| compound | space group | theory | result |
|---|---|---|---|
| LaHg3 | P63/mmc | r²SCAN | EFG Vzz (Hg) -12.7 ×10²¹ V/m²; η of the EFG at Hg 0.92 |
| Zr3Cu2AuAl3 | P-62m | r²SCAN | EFG Vzz (Au) -9.28 ×10²¹ V/m²; η of the EFG at Au 0.00; magnitude of the Au quadrupole coupling constant 123 MHz; highest nuclear quadrupole resonance frequency of gold 61.4 MHz |
| Ni2Pt | Pnma | r²SCAN | EFG Vzz (Pt) 3.83 ×10²¹ V/m²; η of the EFG at Pt 0.06 |
| ZrIrSi | Pnma | r²SCAN | EFG Vzz (Ir) -10.1 ×10²¹ V/m²; η of the EFG at Ir 0.66 |